First-principles data

Fe2As3Te (Pm)
functional: DFT (r2SCAN)
computed band gap: 0.00 eV